Simulation summary

When ordered Cd0.5Zn0.5SiSb0.5P1.5 in P1 is calculated with HSE, the energy of mixing ΔE_mix (reference states: CdZnSi2P4 and CdZnSi2Sb4, both in space group I-4) is 40.99 meV per atom.
When V2Ag3Zn in P4/mmm is calculated with PET-OMAD-S (machine-learned potential) (remark: not the ground state), the incompressibility is 142 GPa.
When HfTiWPd in P4mm (on the lattice of HfTiNbPd) is calculated with GGA-PBEsol, the density of states N(E) averaged over approximately EF ± 0.2 eV is 0.702 states/eV per atom, the mean carrier speed at the Fermi energy is 3.923 10⁵ m/s, the Drude plasma energy ħω_p averaged over directions is 4.562 eV, the Drude plasma frequency for light polarized in the basal plane is 4.937 eV, the Drude plasma energy ħω_p along the c axis is 3.698 eV and the direction-averaged resistivity scaling figure of merit (ρ0λ) is 11.27 10⁻¹⁶ Ω m².
When ordered CaAl3.5Ga0.5O7 in P1 is calculated with r2SCAN+D3(BJ)-ATM, the theoretical bandgap is 4.55 eV.